Calculated properties

[r2SCAN molecular dynamics] α-cristobalite SiO₂(101) at a coverage of 4.9 Cl/nm², recoil ejection of Cl from the surface, outermost Cl atom with 1 Cl-Si bond to the surface, recoil along the outward surface normal, 1.63 nm² cell, 0 K (remark: not checked against measurements): minimum recoil energy for ejection = 5.87 eV, ratio of the recoil energy threshold to the removal energy with atoms held fixed = 1.17